First-principles data

| formula | space group | case | method | theoretical electronic band gap [eV] |
|---|---|---|---|---|
| tetragonal Hf$_4$Ru$_3$Ir | No. 139 | (100) surface, film 4.6 angstroms in thickness | HISS | 0.0 |
| Cu2CdGeSSe3 | Cm, no. 8 | (010) surface plane, 12.0 Å film | AM05 | 0.7 |
| monoclinic HfZr$_2$N$_3$ | No. 11 | - | hybrid DFT (HSE06) | 0.0 |
| monoclinic Ba$_2$MgB$_2$S$_6$ | No. 12 | (100) surface, film 5.0 angstroms in thickness | DFT-PBEsol | 2.1 |
| monoclinic Pb$_3$S$_2$Se | No. 11 | (010) surface, film 8.4 angstroms in thickness | DFT (r2SCAN) | 1.6 |
| rhombohedral V$_4$Cr | No. 166 | (10$\bar{1}$1) surface, film 6.9 angstroms in thickness | HSEsol | 0.0 |
| rhombohedral CoCu$_6$Al | No. 166 | (11$\bar{2}$0) surface, film 4.0 angstroms in thickness | HISS | 0.0 |
| Hf2MoPd | P4/mmm | - | hybrid DFT (HSE06) | 0.0 |